Computed values

| compound | symmetry | case | theory | remark | result |
|---|---|---|---|---|---|
| an extra Ir atom in amorphous HfAl2O5 | - | charge +2, mean over cells' lowest sites | DFT-r2SCAN | this method missed its lab check; a learned potential made the glass | distance from Ir to its nearest neighbor 1.96 Å |
| rutile tin dioxide | - | interstitial iron atom (Fe_i), charge state +2, 4 unpaired electrons | DFT-HSE06 | - | on-site IFC of Fe (softest axis) 6.5 eV/Å²; middle eigenvalue of the on-site force-constant matrix of Fe 12.4 eV/Å²; maximum principal value of the onsite force-constant tensor Φii of the iron atom 31.3 eV/Å² |
| tungsten disilicide (WSi2) | I4/mmm | free-standing 2.95 nm thick (110) film, 13 atomic layers thick, [1-1-1] transport direction, T = 300 K | PBEsol on rescaled r2SCAN geometries | not checked against measurements | width-normalized ballistic conductance 10.0 G₀/nm; ballistic Landauer conductance per cross-sectional area G/A 0.262 ×10¹⁵ S/m²; ballistic conductance per area normalized to the bulk value 1.57; conductivity normalised by its bulk value at the same constant τ 0.854 |
| amorphous GaZnO_x (Ga/Zn = 1/5) | - | Ga atom (neighbours O at 1.82, 1.87 and 1.89 Å; H at 1.61 Å; nearest metal Ga at 2.75 Å; 1.61 Å from the defect) at an O vacancy holding one H (charge +1; as H on metal; the missing O was bonded to 1 Ga and 3 Zn; nearest metals Ga at 1.8 Å, Zn at 2.1 Å, Zn at 2.6 Å, Zn at 2.8 Å and Ga at 3.2 Å) | DFT-r2SCAN | not checked against measurements; a learned potential made the glass; without the cell's charged background, about 0.2 eV higher per unit of positive charge; with the core hole its sign may differ | Ga 1s XPS binding energy shift (initial-state approximation) referenced to the mean of all Ga sites in the defect-free film 0.77 eV; initial-state Ga 1s core-level shift (CLS) from the same atom's binding energy in the pristine structure 0.56 eV |
| unfunctionalized (0001) face of hexagonal La2O3 | - | C atom (bonded to 3 H and Si; one of 3 alike) of intact adsorbed SiMe3(NMe2), adsorbate coverage of 0.83 per nm² | r2SCAN ΔSCF on r2SCAN+rVV10 geometries | its lab check passed, but had no case like this; a little less sure, as it converged slowly | C 1s BE (vs. E_vac of the adsorbate-free surface, one-point calibration to experiment) 288.96 eV |
| interstitial La in amorphous Y2Si2O7 | - | averaged over cells with only the lowest-energy site of each counted | r2SCAN+rVV10 on r2SCAN geometries | not checked against measurements; a learned potential made the glass | transition level (+1/+3) above Ev 3.27 eV |
| amorphous SiBCN with 8% H (modelled as Si28B24N54C8H10) | - | reaction B-N + CH3OH → B-OCH3 + H-N of one molecule with one B-N bond, mean over 3 typical bonds | rev-vdW-DF2 on r2SCAN+rVV10 geometries | the same calculation in r2SCAN+rVV10 missed its lab check on reaction energies; the glass is a bond-switching model; this glass's gap and easiest reactions may be those of defects; many such bonds gave no path; at some sites the attacked bond doesn't fully break | energy of reaction from the separated gas molecule and glass, negative when energetically favored 0.04 eV |
| a shorted capacitor of polar (Pca21) HfO2 (001) between W(110) electrodes | - | 8 cation planes thick, bcc W strained to fit the film, abrupt single-domain model, polarization counted from cubic fluorite, with 1/2 O added for each outermost cation at its top interface, polarized toward the top interface, planes counted from the interface that the polarization points away from | r2SCAN+rVV10 | not checked against measurements | mean net Bader charge on the cations of cation layer 7 2.65 e; mean net Bader charge on the cations of cation layer 8 2.44 e |
| 1L MoS2 covered by amorphous HfO2 | - | Hf atom (bonded to 5 O at 1.95 to 2.31 Å and 1 S at 2.52 Å; 2.3 Å from the defect's centre; 2.2 Å into the amorphous HfO2 from the interface) at an O vacancy (charge 0; 1.1 Å into the amorphous HfO2 from the interface) in a stack | r2SCAN ΔSCF on HSE06+D3(BJ) geometries | atoms' shifts narrowly missed their lab check; one small model of the interface; includes a wider rearrangement of the stack; atoms move off their sites; the frozen core made Hf's shifts 21% too large in test molecules | Hf 4f CLS vs. the same atom with the defect absent 0.10 eV |
| amorphous InGaZnO_x (In/Ga/Zn molar ratio 1/2/1) | - | In atom (neighbours O at 2.00, 2.07, 2.16, 2.18 and 2.46 Å; nearest metal Ga at 3.09 Å; 5.09 Å from the defect) at an O vacancy holding one H (charge 0; as H on metal; the missing O was bonded to 2 In and 1 Ga; nearest metals Ga at 2.0 Å, In at 2.1 Å, In at 2.2 Å, In at 3.2 Å and Zn at 3.3 Å) | HSE06 on r2SCAN geometries | a learned potential made the glass; it may ionize in a larger cell; this form is never the stable one in HSE06 | spin-up minus spin-down s-electron count in the atomic PAW sphere 0.004 electrons; p spin population ρp inside the atom's PAW sphere 0.001 electrons; local d spin magnetization in the PAW sphere 0.001 electrons |
| vacuum-separated HfO2 (001) slab containing 6 cation layers and constructed from the monoclinic structure (space group P21/c) | - | 2×1 cell, bare, 1 Be and 1 V_O per 53 Å² cell with Be substituted for Hf, dopants in the outermost cation layer | r2SCAN+rVV10 | not checked against measurements; the k-mesh can miss a band edge | IP (surface near the dopants) 7.11 eV; ionization energy I of the face farther from the dopants 7.30 eV; electron affinity χ on the dopant side 3.02 eV; electron affinity of the far surface 3.22 eV; theoretical band-gap energy (counting any surface states) 4.1 eV |
| hafnium silicate (HfSiO4) | I41/amd | germanium replacing hafnium (GeHf), charge +1, spin 1/2, about C1 symmetry, nucleus: Si with 4 O at 1.57 to 1.67 Å, 1.67 Å from the atom with the most spin | PBEsol on HSE06 geometries | the isotropic part lacks core polarization | isotropic ²⁹Si hyperfine parameter A_iso 21.7 MHz; ²⁹Si anisotropic HFCC A_aniso (A∥ = A_iso + 2A_aniso) -0.42 MHz |